Formula	Space group	System	Theory	Remark	Q (V_W mechanism, equilibrium, W-rich, from the most stable site) [eV]	Q (V_W mechanism, equilibrium, C-rich, from the most stable site) [eV]
tungsten semicarbide (W2C)	P-31m	yttrium impurity atoms dissolved, Δμi ≤ 0 and vacancy E_f ≥ 0 as the only bounds on the rich limits, no limits from other compounds	RPBE on r2SCAN geometries	the same calculation in r2SCAN missed its lab check	4.21	4.16
tungsten monocarbide (WC)	P-6m2	calcium impurity atoms dissolved, Δμi ≤ 0 and vacancy E_f ≥ 0 as the only bounds on the rich limits, no limits from other compounds	RPBE on r2SCAN geometries	the same calculation in r2SCAN missed its lab check; may not be converged with the cell's size; this route is in doubt	8.85	8.44